First-principles data

With GGA-PBEsol, we obtain for PbSi4C [#44] a density of states N(E) averaged over approximately EF ± 0.2 eV of 0.284 states/eV per atom.
With GGA-PBEsol, we obtain for CsRbLi2Se2 (cesium rubidium lithium selenide) [#99] a computed direct gap Eg,dir of 2.429 eV.